{"compound": "GaN", "system": "vacancy-boron pair (V_{Ga}–B_{Ga}), charge 0, C1 symmetry, local vibrational mode: the 6th highest of 6, mostly of atoms other than the defect's B, in a phonon gap", "method": "r2SCAN", "remark": "the ground state's spin is unsure", "share of the mode's kinetic energy (on an N 1.59 Å from the defect's B)": 0.53, "share of the mode's kinetic energy (on the defect's B)": 0.09, "share of the mode's kinetic energy (on a nearby Ga)": 0.07, "share of the mode's kinetic energy (on an N 1.65 Å from the defect's B)": 0.06}
{"compound": "zinc-blende InP", "space_group": "F-43m", "system": "O on P's site next to O on P's site, charge +2, C2v symmetry, local vibrational mode: the highest of 6, shared by the defect's O and O", "method": "r2SCAN", "remark": "the structure may be metastable in r2SCAN", "share of the mode's kinetic energy (on one of the defect's two O)": 0.47, "share of the mode's kinetic energy (on the other of the defect's two O)": 0.46, "share of the mode's kinetic energy (on an In 2.19 Å from the defect's O)": 0.02, "angle of the motion from a ⟨111⟩ direction (for one of the defect's two O) [degrees]": 15}